Crystal, Symmetry, System, Functional, Result
BaSrAl2, Cmcm, -, MACE-MPA-0 (machine-learned potential), formation energy -0.18 eV per atom
hexagonal CuKS, "P63/mmc, No. 194", "neutral copper interstitial, 24-atom supercell, elemental reference states", r²SCAN, formation energy 3.02 eV